DFT results

| compound | symmetry | functional | ⟨d⟩ from the Hf site to its 4 NNs [Å] |
|---|---|---|---|
| GeHfN2O | Cm | DFT (r2SCAN) | 1.999 |